First-principles data

With DFT (r2SCAN), we obtain for the (001) surface of potassium gallium selenide (KGaSe2) in C2/c (16.1 Å slab) a surface energy σ of 0.34 J/m2.

Calculations on intermetallic Hf4ZrRh in P4/mmm with DFT (LDA) yield a D(E) averaged from about 0.4 eV below to about 0.4 eV above EF of 1.038 states/eV per atom.

With DFT-PBEsol, we obtain for intermetallic HfFe4Pt in F-43m a D(E) averaged from about 0.4 eV below to about 0.4 eV above EF of 0.983 states/eV per atom, a spin polarization near the Fermi level of -21.86 % and a largest local magnetic moment (spin contribution) of 1.962 Bohr magnetons.

Calculations on Li substituting for Cu (next to 1 Au, 1 Cu and 6 Sn) in AuCuSn2 in R-3 (1 in 6) with DFT (r2SCAN) yield a D(E) averaged from about 0.4 eV below to about 0.4 eV above EF of 0.330 states/eV per atom.

Calculations on the (110) surface of Zr2AgIn in P4/mmm (4.4 Å film) with hybrid DFT (HSE06) yield a calculated band gap of 0.00 eV.

Calculations on a sheet of W2Se3Te in P2/m (1 layer) with rVV10 yield a calculated smallest direct gap of 1.368 eV.

With DFT-PBEsol, we obtain for BeCdGe2As4 in I-4 a volume per atom of 22.2 Å^3/atom.

With HISS, we obtain for neutral carbon at an interstitial site in barium bismuth telluride (Ba8Bi5Te) in I-4 (supercell of 28 atoms) (remark: doubtful: the average over energy may be far from the value at the Fermi level itself, and can even change the other way) a D(E) averaged from about 0.4 eV below to about 0.4 eV above EF of 0.226 states/eV per atom.

With r2SCAN+SOC, we obtain for the (100) surface of hafnium tantalum germanide (HfTa2Ge2) in P4/mbm (3.5 Å slab) a calculated band gap of 0.00 eV.

Calculations on intermetallic Hf10Zn4AlGa in Cmmm with DFT (r2SCAN) yield an average distance from Ga to its 12 nearest neighbors of 3.042 Å.

With PET-OMat-S (machine-learned potential), we obtain for ordered ScTe0.25Se0.75 in Pm-3m (remark: doubtful: the cell and its end members may not have kept one structure) an energy of mixing ΔE_mix (reference states: ScSe and ScTe, both in space group Fm-3m) of 46.90 meV atom⁻¹.

Calculations on the (110) ordered Rb0.5K0.5Cl surface in Fm-3m (10.8 Å slab) with PBEsol+D3 yield a conduction band minimum below the vacuum level of 1.35 eV.